DFT results

Calculations on rhombohedral LaNi<sub>2</sub>Si [R-3m] with PBEsol+SOC yield a DOS within ~0.2 eV of E<sub>F</sub> of 0.734 states/eV per atom.
Calculations on monoclinic In<sub>2</sub>AlGaS<sub>4</sub> [C2] with r2SCAN yield a polycrystalline P-wave velocity of 3.070 km s⁻¹, a speed of sound (shear waves, polycrystal) of 1.654 km s⁻¹ and a Debye temperature from elastic constants of 188.5 K.
Calculations on Mg4O3S [I-42m] (at 12 GPa) with HSE06 yield a theoretical direct gap E<sub>g</sub>,dir of 5.419 eV.
Calculations on tetragonal Sc<sub>2</sub>AuIn [P4/mmm] (P = 1 GPa) with HISS yield a theoretical E<sub>g</sub> of 0.00 eV.
With HSE06, we obtain for WPtNi [P4/nmm] a DOS within ~0.2 eV of E<sub>F</sub> of 0.417 states/eV per atom, a spin polarisation near the Fermi level of -36.56 % and a largest single-site spin moment (m<sub>max</sub>) of 1.118 Bohr magnetons.
With LDA, we obtain for tetragonal Al<sub>3</sub>Au<sub>4</sub>Zn [P4/mmm] a DOS within ~0.2 eV of E<sub>F</sub> of 0.258 states/eV per atom.
With r2SCAN, we obtain for monoclinic MoNi [P2<sub>1</sub>/m] a lowest zone-centre optic mode frequency (negative when imaginary) of 115.6 cm-1.
Calculations on In3P2As [C2/m] with PBEsol yield a ρ of 5.027 g/cm3, an average distance from each atom to its closest neighbor of 2.429 Å, a unit cell dimension a of 14.16 Å, a length of lattice vector b of 4.189 Å, a c lattice constant of 11.92 Å and a conventional-cell β of 116.0 deg.
Calculations on tetragonal ordered Si<sub>0.125</sub>Ge<sub>0.875</sub> [P-4m2] (under uniaxial strain of -2% in the [110] direction) with GFN1-xTB (tight binding) yield a strain energy per atom of 2.107 meV/atom and a uniaxial normal stress (compression negative) of -1.298 GPa.
Calculations on trigonal Os<sub>3</sub>As<sub>2</sub> [P-3m1] with HSE06 yield a bulk elastic modulus of 252 GPa.
Calculations on LaMn2AlGaGe [P4mm] with LDA yield a DOS within ~0.2 eV of E<sub>F</sub> of 0.776 states/eV per atom, a spin polarisation near the Fermi level of -63.90 % and a largest single-site spin moment (m<sub>max</sub>) of 0.679 Bohr magnetons.
Calculations on cubic MnNi<sub>2</sub> [Fd-3m] with WC (remark: not the ground state) yield a DOS within ~0.2 eV of E<sub>F</sub> of 0.961 states/eV per atom, a spin polarisation near the Fermi level of -54.89 % and a largest single-site spin moment (m<sub>max</sub>) of 3.712 Bohr magnetons.
With PBEsol, we obtain for CdIn2SnO6 [R3] (+1.5% uniaxial strain along [1-100]) a theoretical E<sub>g</sub> of 0.86 eV.
Calculations on Hg2Cd4SeTe5 [P3m1] with r2SCAN yield an orientationally averaged effective hole mass (harmonic average) of 0.104 m_e.
Calculations on Cd4SnSe2Te3 [R3m] with r2SCAN yield a lowest zone-centre optic mode frequency (negative when imaginary) of 32.42 cm-1.
With r2SCAN, we obtain for tetragonal Nb<sub>4</sub>Co<sub>4</sub>Ga<sub>2</sub>BiSb [I-4] a lowest zone-centre optic mode frequency (negative when imaginary) of 95.09 cm-1.
With rVV10, we obtain for triclinic ordered GeS<sub>0.5</sub>Se<sub>1.5</sub> [P-1] (remark: without LO-TO splitting) a highest phonon wavenumber at q = 0 (without LO–TO splitting) of 288 cm-1.
Calculations on monoclinic CsSnF<sub>2</sub>Br [Cm] with PBEsol+D3(BJ) yield a formation energy per atom of -2.16 eV/atom.
With GAM, we obtain for orthorhombic TlHBr [Immm] (remark: doubtful) an orientationally averaged effective hole mass (harmonic average) of 0.681 m_e.
With HSE06, we obtain for KBiS2 [P-3m1] an energy at which optical absorption first reaches 10 per micrometre of 2.989 eV, a reflectance at 589 nm of 23.99 %, a 589 nm refractive index of 2.920, an optical constant k at λ = 589 nm of 0.000, a 193 nm refractive index of 0.647 and an optical constant k at λ = 193 nm of 2.089.
With PBEsol, we obtain for BeHg3S2Se2 [Fmm2] (+2% biaxial strain in the (001) plane, other dimensions held) (remark: doubtful: the gap is so narrow that the bands may be crossed or inverted) a theoretical E<sub>g</sub> of 0.12 eV.
With LDA, we obtain for BaIrNiCu [R3m] (-0.8% biaxial strain in the (0001) plane) a DOS within ~0.2 eV of E<sub>F</sub> of 0.688 states/eV per atom, a strain energy per atom of 2.703 meV/atom and an average in-plane normal stress (+ tensile, − compressive) of -2.770 GPa.
Calculations on tetragonal CoNi<sub>2</sub>Zn<sub>3</sub> [P4/mmm] with PBEsol+SOC yield a theoretical E<sub>g</sub> of 0.00 eV.
With PBEsol, we obtain for monoclinic LiCu<sub>2</sub>VS<sub>3</sub>Se [Cm] (remark: doubtful) an ε(0) of 6.7.
With r²SCAN+D3(BJ), we obtain for monoclinic Zr<sub>3</sub>S<sub>3</sub>Se<sub>2</sub>Te [Cm] ((001) plane strained biaxially by -0.75%) (remark: doubtful: the gap is so narrow that the bands may be crossed or inverted) a theoretical direct gap E<sub>g</sub>,dir of 0.356 eV.
With HSE06, we obtain for α-ThSi2-type lanthanum disilicide a formation energy per atom of -0.71 eV/atom. When it is measured, the formation enthalpy is -183 kJ/mol (298 K).
Calculations on rhombohedral SnZnS<sub>2</sub> [R-3m] with LDA yield a bulk elastic modulus of 82 GPa.
With rMS-RPBEl, we obtain for orthorhombic Al<sub>4</sub>CS<sub>2</sub>O<sub>2</sub> [Cmc2<sub>1</sub>] a volume per atom of 16.7 A^3/atom.
Calculations on orthorhombic Rb<sub>2</sub>PdCl<sub>2</sub>FBr [Amm2] with LDA (remark: doubtful: it includes the strain energy of another functional's geometry) yield a formation energy per atom of -1.68 eV/atom.
With HSE06, we obtain for Si2CGe [Pmm2] (-2.25% uniaxial strain along [010]) a DOS within ~0.2 eV of E<sub>F</sub> of 0.025 states/eV per atom and a uniaxial normal stress (compression negative) of -5.256 GPa.
Calculations on cubic TaIrCu<sub>4</sub> [F-43m] with PET-OMat-S (machine-learned potential) yield a volume per atom of 12.9 A^3/atom.
Calculations on trigonal Hf<sub>3</sub>S<sub>3</sub>SeTe<sub>2</sub> [P31m] with HSE06+D3(BJ) yield a theoretical E<sub>g</sub> of 0.52 eV.